According to r2SCAN+rVV10, RbMgSbSe3 (P21/m) has a Mg–Se nearest-neighbor distance of 2.56 Å, a Sb–Se nearest-neighbor distance of 2.60 Å and a Rb–Se nearest-neighbor distance of 3.46 Å.